Calculated properties

crystal, space group, theory, states at Fermi level with spin-orbit coupling [per eV per atom]
ZrTiPdAu, P4mm, r2SCAN, 0.53
Ca2PdAu3, Pmm2, r2SCAN, 0.33